wurtzite GaN (P63mc), P on N's site next to interstitial Li, charge +1, atom: P with 4 Ga at 2.21 to 2.23 Å and 1 Li at 2.54 Å, part of the defect | HSE06 ΔSCF on r²SCAN geometries (remark: such values missed their lab check, which had only other elements) | core-level P 2p binding-energy shift (relative to P on Ga's site at charge +2) -5.76 eV
zinc-blende GaP (F-43m), Ga on P's site, charge -2, atom: P with 4 Ga at 2.33 to 2.39 Å, 3.9 Å from the defect | PBEsol ΔSCF on r²SCAN geometries (remark: such values missed their lab check, which had only other elements; one k-point can split like atoms by about 0.3 eV) | core-level P 2p binding-energy shift (relative to the perfect crystal) -0.63 eV
4H-SiC (P63mc), P on C's site next to a vacancy of Si, 4H polytype, charge -3, on the Si site with 4 C at 1.88 to 1.89 Å and the C site with 4 Si at 1.89 Å, atom: P with 3 Si at 2.18 Å, part of the defect | r²SCAN ΔSCF (remark: such values missed their lab check, which had only other elements) | core-level P 2p binding-energy shift (relative to P on Si's site at charge +1) -5.35 eV | initial-state part of the P 2p shift (relative to P on Si's site at charge +1) -5.08 eV | final-state (screening) part of the P 2p shift (relative to P on Si's site at charge +1) -0.27 eV
indium(III) phosphide, vacancy-tin pair (VIn–SnIn), charge -2, atom: P with 3 In at 2.52 to 2.53 Å, 2.2 Å from the defect | HSE06 ΔSCF on r²SCAN geometries (remark: such values missed their lab check, which had only other elements; one k-point can split like atoms by about 0.3 eV) | core-level P 2p binding-energy shift (relative to the perfect crystal) -1.08 eV